Computed values

GeS₂ [#122], iridium dopant on a germanium site (Ir_Ge), 1 in 10 by LDA => net spin magnetic moment per cell 0.997 μ_B, maximum site-projected spin moment 0.387 μ_B
Ti₄Ir₂Co [#166], neutral cobalt-on-iridium antisite (Co_Ir), 28-atom cell by r2SCAN (remark: doubtful) => net spin magnetic moment per cell 4.617 μ_B